formula, symmetry, functional, energy of formation [eV per atom]
RuPtP, F-43m, LDA, -0.50